DFT results

ZnGaAlO4 in I-4, No. 82 by HSE06@PBE => calculated band gap 4.50 eV
FeMoS4Cl in P4/nmm by HSE06 => net magnetic moment 0.00 μB per atom
Co2Pd3 in C2/m, No. 12 by MACE-MPA-0 (machine-learned potential) => bulk modulus 174 GPa
InGaAl3P5 in R3m, +3.6% biaxial strain in the (0001) plane, other dimensions held by r²SCAN => mean distance to the nearest neighbour 2.412 Å, shortest distance from P to its first shell of neighbours 2.375 Å, longest distance from P to its first shell of neighbours 2.581 Å